First-principles data

- reaction Mo(N(CH3)2)4* → Mo(N(CH3)2)3* + N(CH3)2* on Mo(110) precovered with 1.7 N(CH3)2 per nm², slab cell with a surface area of 1.75 nm²: optB88-vdW//rev-vdW-DF2 (remark: the same calculation in rev-vdW-DF2 missed its lab check on clean surfaces' barriers) activation energy from the adsorbed reactant 0.06 eV, ETS − E(gas-phase reactant) -3.63 eV, coverage-induced shift of the transition-state energy from its clean-surface value, both relative to the gas phase 0.31 eV
- SiF* + * → F* + Si* on Ru(0001), with * a surface site: RPBE//rev-vdW-DF2 activation energy from the adsorbed reactant 1.88 eV
- CH3C(CH3)NH2* dissociation to CH3C(CH2)NH2* + H* at the (111) surface of rhodium: RPBE//rev-vdW-DF2 activation energy from the adsorbed reactant 0.71 eV